First-principles data

## HfZrTi6Pd8In4Sb4 in C2
MACE-MPA-0+D3(BJ) (machine-learned potential) results
transverse elastic wave velocity in the polycrystal: 2.132 km/s
Debye temperature from elastic constants: 265.1 K

## SrCaSe3S in Aem2
DFT (r2SCAN) results
transverse elastic wave velocity in the polycrystal: 2.598 km/s
Debye temperature from elastic constants: 292.6 K

## Hf2WAl2Ga in C2/m
DFT (r2SCAN) results
transverse elastic wave velocity in the polycrystal: 3.103 km/s
Debye temperature from elastic constants: 396.0 K

## Mg2Ge2P3Sb in C2
DFT (PBEsol) results
transverse elastic wave velocity in the polycrystal: 2.692 km/s
Debye temperature from elastic constants: 311.4 K